Computed values

GGA-PBEsol predicts that AgFeCa2O6 (R-3) has a D_calc of 5.018 g/cm³, an average nearest-neighbour interatomic distance of 1.964 angstrom, an a of 5.521 angstrom, a unit cell dimension c of 12.78 angstrom and a mean Ca-site bond distance (CN = 9) of 2.565 angstrom. r²SCAN gives Ag2Sc3In (P4/mmm) a D_calc of 6.206 g/cm³, an average nearest-neighbour interatomic distance of 2.970 angstrom, an a of 3.441 angstrom, a unit cell dimension c of 10.52 angstrom and a mean In-site bond distance (CN = 14) of 3.249 angstrom. rVV10 predicts that TiAs2O6Cl2 (P-3) has a D_calc of 2.772 g/cm³, an average nearest-neighbour interatomic distance of 1.811 angstrom, an a of 5.151 angstrom, a unit cell dimension c of 9.504 angstrom and a first-shell ⟨d⟩ at the Cl site of 2.155 angstrom. r²SCAN predicts that Ga3InAsP3 (R3m) has a D_calc of 4.595 g/cm³, an average nearest-neighbour interatomic distance of 2.397 angstrom, an a of 3.971 angstrom, a unit cell dimension c of 39.04 angstrom and a mean P-site bond distance (CN = 4) of 2.433 angstrom.